Within DFT-HSE06, the (100) surface of Ir2Co (space group C2/m) (14.0 Å film) is found to have a density of states within about 0.2 eV of the Fermi level of 0.562 states/eV per atom, a spin polarisation near the Fermi level of -15.38 % and a largest spin moment on one atom of 2.378 μB.
Within optB88-vdW, ScHfZn$_{2}$(110) (space group P4/mmm) (9.2 Å thick layer) is found to have a density of states within about 0.2 eV of the Fermi level of 0.961 states/eV per atom.
A (101) film of BaRu2As2 (about 8 Å thick (on the ordered crystal's own axes), with Bi for the outermost As) was studied in DFT-r2SCAN, where its density of states within about 0.2 eV of the Fermi level equals 0.836 states/eV per atom.
Ca$_{4}$Au$_{2}$Ge(10$\bar{1}$1) (space group R$\bar{3}$m) (4.3 Å thick layer) was studied in DFT-r2SCAN, where its density of states within about 0.2 eV of the Fermi level equals 0.936 states/eV per atom.
Within optB88-vdW, La$_{3}$Au$_{2}$Si$_{4}$ (space group C2/m) is found to have a density of states within about 0.2 eV of the Fermi level of 0.509 states/eV per atom.
Within DFT-PBEsol, Be$_{2}$Hf(11$\bar{2}$0) (space group P6/mmm) (9.4 Å thick layer) is found to have a density of states within about 0.2 eV of the Fermi level of 0.961 states/eV per atom.
A (110)-oriented slab of Mg$_{4}$AgIn$_{5}$ (~9 Å thick) was studied in DFT-HSE06 (remark: doubtful), where its density of states within about 0.2 eV of the Fermi level equals 0.434 states/eV per atom.
Within r2SCAN+rVV10, the (110) surface of TiAu2Al (space group P4/mmm) (8.6 Å film) (remark: doubtful) is found to have a density of states within about 0.2 eV of the Fermi level of 0.523 states/eV per atom and a spin polarisation near the Fermi level of 41.39 %.
A (101)-oriented slab of Ta$_{3}$B$_{2}$ (thickness ≈ 9 Å, V substituted for the outermost Ta) was studied in DFT-PBEsol, where its density of states within about 0.2 eV of the Fermi level equals 0.580 states/eV per atom.
Within r2SCAN+SOC, Ta2NbMo3 (space group P4/mmm) is found to have a density of states within about 0.2 eV of the Fermi level of 0.635 states/eV per atom.
Within DFT-PBEsol, Ta$_{2}$BP(11$\bar{2}$0) (space group P6$_{3}$/mmc) (8.3 Å thick layer) is found to have a density of states within about 0.2 eV of the Fermi level of 0.590 states/eV per atom.
Within DFT-HSE06, the (110) surface of Ir4RhAl5 (space group P4/mmm) (8.5 Å film) is found to have a density of states within about 0.2 eV of the Fermi level of 0.241 states/eV per atom.
Sn$_{4}$BiTe$_{5}$(110) (space group I4/m) (7.0 Å thick layer) was studied in BEEF-vdW, where its density of states within about 0.2 eV of the Fermi level equals 0.416 states/eV per atom.
Within rMS-RPBEl, TaSn(001) (space group P2$_{1}$3) (8.1 Å thick layer) is found to have a density of states within about 0.2 eV of the Fermi level of 0.553 states/eV per atom.
Ru$_{5}$RhPt$_{2}$(11$\bar{2}$0) (space group P3m1) (5.4 Å thick layer) was studied in DFT-PBEsol, where its density of states within about 0.2 eV of the Fermi level equals 1.480 states/eV per atom.
Within DFT-HSE06, a (10-10) film of Mg3La3PdIn2 (about 13 Å thick (on the ordered crystal's own axes), with Ga for the outermost In) is found to have a density of states within about 0.2 eV of the Fermi level of 0.768 states/eV per atom.
Within r2SCAN+rVV10, TaIr$_{5}$(010) (space group Cmmm) (17.4 Å thick layer) is found to have a density of states within about 0.2 eV of the Fermi level of 0.773 states/eV per atom.
LaYCu$_{2}$(110) (space group Fm$\bar{3}$m) (9.9 Å thick layer) was studied in DFT-r2SCAN, where its density of states within about 0.2 eV of the Fermi level equals 0.868 states/eV per atom.
Au$_{2}$PdSn(100) (space group I$\bar{4}$m2) (4.1 Å thick layer) was studied in DFT-PBEsol (remark: doubtful), where its density of states within about 0.2 eV of the Fermi level equals 0.391 states/eV per atom.
Within DFT-PBEsol, Y$_{2}$Au$_{2}$Bi (space group P4/mbm) is found to have a density of states within about 0.2 eV of the Fermi level of 0.569 states/eV per atom.
Within vdW-DF-C09, Sr$_{5}$Mg (space group R32) is found to have a density of states within about 0.2 eV of the Fermi level of 1.045 states/eV per atom.
Within DFT-PBEsol, In$_{3}$SnBi (space group P2$_{1}$/m) (remark: doubtful) is found to have a density of states within about 0.2 eV of the Fermi level of 0.336 states/eV per atom.
Within optPBE-vdW, Sr$_{2}$Ga$_{2}$Ge(010) (space group C2/m) (8.4 Å thick layer) is found to have a density of states within about 0.2 eV of the Fermi level of 0.683 states/eV per atom.
Within v2-sregTM, Sc$_{5}$Sb$_{4}$S(110) (space group I4/mmm) (11.4 Å thick layer) is found to have a density of states within about 0.2 eV of the Fermi level of 0.268 states/eV per atom.